First-principles data

Q: What does GGA-PBEsol give for TiTaCr2C3 (Cm)?
A: The shear modulus is 158 GPa and the Young's modulus is 391 GPa.

Q: What does r2SCAN+rVV10 give for KSc6Te6Se3 (P-31m)?
A: The computed band gap is 0.00 eV.

Q: What does HSE give for CeGaO3 (R-3c)?
A: The formation energy is -2.80 eV per atom.

Q: What does r²SCAN give for the (100) surface of Pt2Sb (Pnma)?
A: The work function is 4.71 eV.

Task: estimate the HSE result for Ga5IrSi3O15 (P-1).
Answer: computed band gap 3.31 eV

Task: estimate the r²SCAN result for W3TcSi8 (P4/mmm).
Answer: shear modulus 188 GPa and Young's modulus 443 GPa

Task: estimate the r2SCAN+rVV10 result for Li4InGa3O8 (P4_332).
Answer: formation energy -2.15 eV per atom

Task: estimate the r²SCAN result for Na2Li6Ti12B32I (R-3m).
Answer: volume 10.5 Å³ per atom

Task: estimate the r²SCAN result for the (02-21) surface of Os4GeSi3 (R3) (remark: may be polar).
Answer: surface energy 2.32 J/m²

Task: estimate the r²SCAN result for CaSb (P-62m).
Answer: density 4.13 g/cm³, energy above competing phases -23 meV/atom, cohesive energy 3.41 eV/atom and states at Fermi level 0.19 per eV per atom

Q: What does r²SCAN give for the (211) surface of CoPt3Al4 (Im-3m)?
A: The work function is 4.82 eV.

Q: What does HSE give for Ag3Cu3P2S8 (P1)?
A: The net magnetic moment is 0.00 μB per atom.

Task: estimate the HSE06 (on a learned potential's structures, which DFT didn't relax again where its forces were small, with any size correction from that potential's own relaxations, and in HSE06's lattice) result for Ca2La2Mn2O9 (P321) (ion: Cu, by: interstitial, directions: 1) (remark: here with no correction for the supercell's size).
Answer: migration barrier for interstitial Cu along the easiest path, by HSE06 2.14 eV

Task: estimate the r2SCAN+rVV10 result for half-Heusler NbRuSb.
Answer: net magnetic moment 0.00 μB per atom

Q: What does r²SCAN give for the (112) surface of Cr2Si (I4/mcm)?
A: The surface energy is 1.64 J/m².

Q: What does HSE give for Cs2KGdH6 (Fm-3m)?
A: The volume is 23.1 Å³ per atom.

Task: estimate the r²SCAN result for Ru2AlGe2 (I4/mmm).
Answer: bulk modulus 190 GPa

Task: estimate the r²SCAN result for Zn2InGaO5 (R3m).
Answer: hole self-trapping energy 0.25 eV and depth of the self-trapped hole's level 0.80 eV

Task: estimate the r²SCAN result for the (0001) surface of Ni2Tl2Ga (P-3m1) (non-spin-polarized).
Answer: surface energy 0.34 J/m²

Q: What does r²SCAN give for CdAlAsS (Pmn2_1)?
A: The bulk modulus is 67 GPa.

Experiment gives MgSe (phase not stated) a density of 4.21 g/cm³ and a cohesive energy of 662 kJ/mol (heats of formation).
Q: What does r²SCAN give for B4 magnesium selenide?
A: The density is 3.26 g/cm³, the energy above competing phases is -728 meV/atom and the cohesive energy is 3.59 eV/atom.

Task: estimate the r²SCAN result for K2Li4SrGe24P24 (P4/m).
Answer: shear modulus 20 GPa and Young's modulus 48 GPa

Q: What does r2SCAN+rVV10 give for Bi2SeS2 (Pnma)?
A: The shear modulus is 17 GPa and the Young's modulus is 43 GPa.

Task: estimate the HSE result for chalcopyrite GaAlAs2.
Answer: volume 22.9 Å³ per atom